Compound, System, Method, Remark, Angle between the HfF3O velocity and the surface normal at the moment of escape [°], in-plane centre-of-mass kinetic energy of the HfF3O group as it comes free [eV], Rovibrational kinetic energy of HfF3O as it clears the surface [eV], Substrate kinetic energy as HfF3O escapes from the surface [eV], Greatest atomic displacement in the substrate at the instant the recoiling HfF3O escapes [Å]
"a-HfO2 with 6.7 OH per nm², modified by swapping OH for F at 6.7 per nm²", "recoil ejection of HfF from the surface, 16.91 eV recoil of HfF as a whole along the outward surface normal, with 2 Hf-O and 3 Hf-F bonds to the surface and Hf 1.90 Å below the highest atom, 1.19 nm² cell, 0 K, single trajectory", r²SCAN molecular dynamics, a learned potential made the glass, 18, 0.15, 1.57, 1.72, 1.33